Task: estimate the AM05 result for ordered AlAs0.25P0.75 (space group P-43m, no. 215).
Answer: directional harmonic mean hole mass ⟨1/m_h*⟩⁻¹ 0.304 m₀

Task: estimate the GGA-PBEsol result for Li3NaO4Pb (space group P-1, no. 2) (remark: doubtful).
Answer: directional harmonic mean hole mass ⟨1/m_h*⟩⁻¹ 2.177 m₀

Task: estimate the PBE+D3(BJ) result for GeO6SnZn2 (space group R3, no. 146).
Answer: directional harmonic mean hole mass ⟨1/m_h*⟩⁻¹ 2.286 m₀

Task: estimate the GGA-PBE result for Al2In2N6ScY (space group C2, no. 5).
Answer: directional harmonic mean hole mass ⟨1/m_h*⟩⁻¹ 0.479 m₀

Q: What does GGA-PBEsol give for Pb4SSnTe4 (space group C2/m, no. 12) (remark: doubtful: the gap is so narrow that the bands may be inverted)?
A: The directional harmonic mean hole mass ⟨1/m_h*⟩⁻¹ is 0.094 m₀.

Task: estimate the GGA-PBE result for GeHf4O16SiTi2 (space group Pmmm, no. 47).
Answer: directional harmonic mean hole mass ⟨1/m_h*⟩⁻¹ 1.919 m₀

Task: estimate the GGA-PBE result for Al3InP2As2 (space group P1).
Answer: directional harmonic mean hole mass ⟨1/m_h*⟩⁻¹ 0.265 m₀ and excess enthalpy over a mechanical mixture of Cm In2PAs and Cm Al2PAs 11.69 meV/atom

Task: estimate the WC result for ordered In0.5Ga0.5S (space group Pmn21, no. 31).
Answer: directional harmonic mean hole mass ⟨1/m_h*⟩⁻¹ 0.484 m₀

Task: estimate the vdW-DF-cx result for LiSbO3 (space group R-3) (remark: doubtful).
Answer: directional harmonic mean hole mass ⟨1/m_h*⟩⁻¹ 3.123 m₀

Q: What does LDA give for SnCN2H5I2Br (space group Pm, no. 6)?
A: The directional harmonic mean hole mass ⟨1/m_h*⟩⁻¹ is 0.071 m₀.

Q: What does LDA give for B2Li2Na2O5 (space group P1, no. 1)?
A: The directional harmonic mean hole mass ⟨1/m_h*⟩⁻¹ is 3.485 m₀.

Q: What does GGA-PBEsol give for B2Ga3InP6 (space group C2, no. 5)?
A: The directional harmonic mean hole mass ⟨1/m_h*⟩⁻¹ is 0.295 m₀, the VRH shear modulus G is 64.22 GPa, the polycrystalline Young's modulus (Hill) is 158.9 GPa, the highest zone-center phonon frequency of the computed cell is 676.5 cm⁻¹, the Poisson's ratio from the Hill-averaged bulk and shear moduli is 0.237 and the Vickers hardness (empirical model) is 9.697 GPa.